Computed values

With rev-vdW-DF2, we obtain for the hfac (hexafluoroacetylacetonate) H-loss step Rh(hfac)(CO)2* → Rh(CF3C(O)CC(CF3)O)(CO)2* + H* on Rh(111) precovered with 11.4 Al per nm² (1.57 nm² cell, hfac: hexafluoroacetylacetonate) (remark: this method missed its lab check on clean surfaces' barriers; the layer has a lower arrangement that the search missed; the surface itself rearranges; the layer rearranges into a higher form than its reference, and a lower one may exist; the search may have missed a lower arrangement of the layer; it binds differently on the clean surface) a TS energy shift, covered minus clean surface, gas-referenced of -1.13 eV. Calculations on the reaction Ru(C2H5)Cp(CO)2* → Ru(C2H5)(CO)2* + (Cp)* on Ru(0001) precovered with 7.5 CO per nm² (surface cell area 1.59 nm²) with rev-vdW-DF2 (remark: this method missed its lab check on clean surfaces' barriers; DFT didn't follow the whole path; the clean surface's value is doubtful; it binds differently on the clean surface) yield a TS energy shift, covered minus clean surface, gas-referenced of 1.44 eV. Calculations on the elementary step Mo(C6H6)(CO)3* + O* ⟶ Mo(C6H6)(CO)2* + CO2* on O-precovered Mo(110) at 9.1 O per nm² (surface cell area 1.75 nm²) with optB88-vdW//rev-vdW-DF2 (remark: the same calculation in rev-vdW-DF2 missed its lab check on clean surfaces' barriers; the barrier may be far too high, as the path may not begin at the reactant's lowest pose; the clean surface's cell may differ in width; the clean surface's value is doubtful) yield a TS energy shift, covered minus clean surface, gas-referenced of 3.51 eV.